Q: What does r2SCAN give for hexagonal CaZn2Ga3 in P6/mmm?
A: The lattice constant a is 5.582 Å and the c-axis length is 4.138 Å.

Task: estimate the r²SCAN+D3(BJ) result for trigonal TiMo2VS8 in P3m1.
Answer: lattice constant a 3.206 Å and c-axis length 24.37 Å

Task: estimate the r2SCAN result for a Sc substitutional on In (ScIn) in hexagonal Ti2InN in P63/mmc (substituted fraction x = 1/8).
Answer: lattice constant a 3.060 Å, c-axis length 14.17 Å, mean dopant-site bond length (CN = 12) 3.045 Å and relative variation of the volume per atom 0.457 %

Q: What does r2SCAN give for a S substitutional on P (SP) (site 6 of 6) in orthorhombic InGa3Al2P6 in Pmm2 (with 16.7% sulfur)?
A: The lattice constant a is 3.926 Å, the cell length b is 3.992 Å, the c-axis length is 16.25 Å, the mean dopant-site bond length (CN = 4) is 2.384 Å and the relative variation of the volume per atom is 0.274 %.